Computed values

tetragonal double perovskite GaO₆SbSr₂, Ga-site Fe by r²SCAN with HSE06 band edges -> transition level ε(1+/2+) measured from the VBM 0.96 eV
Cu₂GeHgS₃Se (space group No. 8), Cu-site Ni by HSE06 -> transition level ε(0/1+) measured from the VBM 0.47 eV, transition level ε(0/1+) measured down from the CBM 0.47 eV
Sr3GeO (space group Pnma), Ge on O's site by r²SCAN+rVV10 with HSE06 band edges -> transition level ε(0/1+) measured from the VBM 0.36 eV, transition level ε(0/1+) measured down from the CBM 0.37 eV, transition level ε(1-/0) measured from the VBM 0.53 eV, transition level ε(1-/0) measured down from the CBM 0.20 eV
Au₃Sb₄Y₃ (space group No. 220), Y monovacancy by HSE06 (remark: further charges may be stable) -> transition level ε(3-/1-) measured from the VBM 0.49 eV, transition level ε(3-/1-) measured down from the CBM 0.48 eV
IrSb₂ (space group No. 14), H interstitial defect by HSE06 (remark: further charges may be stable) -> transition level ε(1-/1+) measured from the VBM 0.57 eV, transition level ε(1-/1+) measured down from the CBM 0.19 eV
Tl2HfSe3 (space group P21/m), V on Hf's site by HSE06 (remark: further charges may be stable) -> transition level ε(2-/1-) measured from the VBM 0.37 eV, transition level ε(2-/1-) measured down from the CBM 0.66 eV
Ag₃P₆Si₃Sn₂ (space group No. 217), P-site S by HSE06 -> transition level ε(0/1+) measured from the VBM 0.28 eV, transition level ε(0/1+) measured down from the CBM 0.23 eV, transition level ε(1-/0) measured from the VBM 0.46 eV, transition level ε(1-/0) measured down from the CBM 0.05 eV
Nb₂SiTe₄ (space group No. 14), Te-site Sb, atomic position 4e: 0.44, 0.02, 0.62 by HSE06 -> transition level ε(1-/0) measured from the VBM 0.04 eV, transition level ε(1-/0) measured down from the CBM 0.33 eV
wurtzite BP (space group P63mc), B vacancy by HSE06 (remark: further charges may be stable) -> transition level ε(1-/0) measured from the VBM 0.68 eV, transition level ε(1-/0) measured down from the CBM 1.03 eV, transition level ε(2-/1-) measured from the VBM 1.32 eV, transition level ε(2-/1-) measured down from the CBM 0.39 eV
As₄Ca₃In₂ (space group No. 58), As-on-In antisite by HSE06 -> transition level ε(0/1+) measured from the VBM 0.11 eV, transition level ε(0/1+) measured down from the CBM 0.76 eV
m-zirconia, O-site N complexed with Zr-site Ca by PBE0 (remark: the host may rearrange around Ca_Zr–N_O(0)) -> transition level ε(0/1+) measured from the VBM 2.55 eV, transition level ε(3-/0) measured from the VBM 2.87 eV
rhombohedral lanthanum aluminate, O monovacancy complexed with Al-site Mg by HSE06 (remark: a level of Mg_Al–v_O may be missing) -> transition level ε(1+/2+) measured from the VBM 0.13 eV, transition level ε(1+/2+) measured down from the CBM 5.33 eV, transition level ε(0/1+) measured from the VBM 3.65 eV, transition level ε(0/1+) measured down from the CBM 1.82 eV, transition level ε(1-/0) measured from the VBM 4.14 eV, transition level ε(1-/0) measured down from the CBM 1.33 eV
Cu₂HfSTe₂ (space group No. 12), Te monovacancy, lattice site 4i, frac. coords [0.07, 0, 0.79] by HSE06 (remark: further charges may be stable) -> transition level ε(1+/2+) measured from the VBM 0.00 eV, transition level ε(1+/2+) measured down from the CBM 0.40 eV, transition level ε(0/1+) measured from the VBM 0.05 eV, transition level ε(0/1+) measured down from the CBM 0.35 eV
MgO₅Te₂ (space group No. 60), O-site C, Wyckoff site 4c, atomic coordinates 0, 0.44, 0.25 by r²SCAN with HSE06 band edges (remark: further charges may be stable) -> transition level ε(2+/4+) measured from the VBM 0.36 eV
BiRhS (space group No. 198), Bi monovacancy by DD-RSH-CAM -> transition level ε(0/1+) measured from the VBM 0.20 eV, transition level ε(0/1+) measured down from the CBM 0.55 eV
Ca₂O₄Zr (space group No. 55), Ca-site Pm by r²SCAN with HSE06 band edges (remark: further charges may be stable; 4f levels left out) -> transition level ε(0/1+) measured from the VBM 4.84 eV
alpha-quartz germanium dioxide, Ge-site P complexed with Ge-site Al by r²SCAN (remark: the host may rearrange around Al_Ge–P_Ge(-2); Al_Ge–P_Ge(-2) may not be converged; at or just beyond a band edge in HSE06) -> transition level ε(2-/0) measured from the VBM 4.78 eV
As₄HgIn₄Se (space group No. 160), As-on-Se antisite by HSE06 -> transition level ε(1-/0) measured from the VBM 0.03 eV, transition level ε(1-/0) measured down from the CBM 0.27 eV
a-Si₄₂.₈₆N₅₇.₁₄, N monovacancy, average over sites by r²SCAN (remark: the same calculation in HSE06 failed its lab check in oxides; a learned potential made the glass) -> transition level ε(1+/2+) measured from the VBM -0.37 eV, transition level ε(0/1+) measured from the VBM 1.70 eV, transition level ε(1-/0) measured from the VBM 1.99 eV, transition level ε(1-/1+) measured from the VBM 1.84 eV
GaNbO₆Sr₂ (space group No. 87), Nb-site W by r²SCAN with HSE06 band edges (remark: further charges may be stable) -> transition level ε(0/1+) measured from the VBM 4.05 eV, transition level ε(0/1+) measured down from the CBM 0.91 eV, transition level ε(1-/0) measured from the VBM 4.46 eV, transition level ε(1-/0) measured down from the CBM 0.50 eV
zinc-blende GaAs (space group F-43m), Ga on As's site next to Se on As's site by HSE06 -> transition level ε(0/1+) measured from the VBM 0.21 eV, transition level ε(0/1+) measured down from the CBM 1.14 eV, transition level ε(1-/0) measured from the VBM 0.48 eV, transition level ε(1-/0) measured down from the CBM 0.87 eV
beta-magnesium pyrophosphate, interstitial O by r²SCAN with HSE06 band edges -> transition level ε(1+/2+) measured from the VBM 0.35 eV
lithium metagermanate (space group No. 36), Li-on-Ge antisite by r²SCAN with HSE06 band edges -> transition level ε(1-/0) measured from the VBM 2.99 eV, transition level ε(1-/0) measured down from the CBM 2.68 eV, transition level ε(2-/1-) measured from the VBM 4.09 eV, transition level ε(2-/1-) measured down from the CBM 1.58 eV, transition level ε(3-/2-) measured from the VBM 4.97 eV, transition level ε(3-/2-) measured down from the CBM 0.70 eV
stannite Ag₂CdGeSe₄, Cd-site Li by HSE06 -> transition level ε(1-/0) measured from the VBM 0.05 eV, transition level ε(1-/0) measured down from the CBM 0.82 eV